Within HSE06@PBE, a neutral S vacancy defect (Vac(S)) in a sheet of AsSbSTe2 (+1.5% in-plane biaxial strain, 35-atom supercell) (remark: doubtful) is found to have an ionization potential of 5.1 eV. Within r2SCAN+rVV10, a (11-20)-oriented Al2AsSb surface (R3m) (6.3 Å thick layer) is found to have an ionization potential of 5.3 eV. Within DFT-r2SCAN, a (11-20)-oriented In2AlSbAs2 surface (P3m1) (8.7 Å thick layer) is found to have an ionization potential of 5.2 eV. Within PBE+D4, a (100)-oriented CsSrBr3 surface (Pnma) (12.6 Å thick layer) is found to have an ionization potential of 6.6 eV. The (010) surface of PbSnTe2 (C2/m) (4.6 Å film) was studied in DFT-PBE, where its ionization potential equals 4.5 eV. An ultrathin sheet of GaS (R-3m) (1 layer thick) was studied in rVV10, where its ionization potential equals 6.3 eV. When GaS (P63/mmc) is measured, the ionisation energy is 6.5 eV. a (110)-oriented Li2ClF surface (P4/mmm) (7.1 Å thick layer) was studied in DFT-PBEsol, where its ionization potential equals 7.3 eV. Within DFT-PBE, the (100) surface of RuPdGe2 (P21) (4.9 Å film) is found to have an ionization potential of 4.6 eV. Within AM05, a (100)-oriented LiBeAs surface (P4/nmm) (9.4 Å thick layer) is found to have an ionization potential of 4.2 eV. a (110)-oriented zinc-blende AlP surface (F-43m) (5.8 Å thick layer) was studied in DFT-r2SCAN, where its ionization potential equals 5.8 eV. Within DFT-r2SCAN, the (001) surface of wolframite InTaO4 (P2/c) (10.3 Å film) is found to have an ionization potential of 7.0 eV. Within DFT-PBEsol, a (010)-oriented Cu2InAlO4 surface (C2/m) (4.6 Å thick layer) is found to have an ionization potential of 4.7 eV. a (11-20)-oriented HgCdSeTe surface (R3m) (6.8 Å thick layer) was studied in DFT-PBE, where its ionization potential equals 5.3 eV. Within DFT-HSE06, a (010)-oriented Mg5S3Se2 surface (Cm) (6.1 Å thick layer) is found to have an ionization potential of 6.6 eV. a (100)-oriented Sr2ZrTiO6 surface (I4/m) (8.4 Å thick layer) was studied in DFT-PBEsol, where its ionization potential equals 6.1 eV. Within PBE+D3(BJ), a sheet of As4S3Se3 (Cm) (2 layers) (remark: doubtful) is found to have an ionization potential of 5.3 eV. Within SCAN, a (010) thin film of Ga2AlNP2 (film thickness ~7 Å, plane indexed on the ordered lattice) is found to have an ionization potential of 5.8 eV. a (100)-oriented Cs2NF surface (Imm2) (7.4 Å thick layer) was studied in DFT-r2SCAN, where its ionization potential equals 4.3 eV. Within DFT-HSE06, an ultrathin sheet of SnPtS2Se2 (Pm) (1 layer thick) (remark: doubtful) is found to have an ionization potential of 6.5 eV. The (100) surface of LaCuOSe (P4/nmm) (6.0 Å film) was studied in DFT-PBE, where its ionization potential equals 3.2 eV. The (010) surface of GaAl3N4 (Cm) (7.9 Å film) was studied in DFT-PBE, where its ionization potential equals 5.7 eV. Within r2SCAN+D3(BJ), an ultrathin sheet of SnSSe (P21/m) (3L) is found to have an ionization potential of 6.3 eV. Within optB88-vdW, a (010)-oriented Ga2AlNAs2 surface (Imm2) (3.8 Å thick layer) is found to have an ionization potential of 4.6 eV. Within HSEsol, a sheet of 3R-MoSSe (R3m) (1 layer) (remark: doubtful) is found to have an ionization potential of 6.5 eV. Within DFT-HSE06, the (010) surface of InGaAl2Sb4 (Cm) (4.4 Å film) is found to have an ionization potential of 5.4 eV. The (001) surface of scheelite SrWO4 (I41/a) (11.8 Å film) was studied in DFT-PBEsol, where its ionization potential equals 7.2 eV. An ultrathin sheet of HfZrN2Cl2 was studied in DFT (LDA), where its ionization potential equals 6.9 eV. Within PBE+D3(BJ), a sheet of In2GaSe3 (P1) (1 layer) is found to have an ionization potential of 5.9 eV. Within HSE06@PBE, a (001)-oriented Si surface (C2/m) (14.1 Å thick hydrogen-passivated film) is found to have an ionization potential of 5.1 eV. a (11-20)-oriented WZ AlAs surface (10.0 Å thick layer) was studied in DFT-HSE06, where its ionization potential equals 5.9 eV. When AlAs (F-43m) is measured, the ionisation energy is 6 eV. An ultrathin sheet of CrOCl (Pmmn) (2L) was studied in HSEsol, where its ionization potential equals 7.6 eV. Within PBE+D3, a (100)-oriented GaB2As3 surface (Imm2) (7.2 Å thick layer) is found to have an ionization potential of 5.0 eV.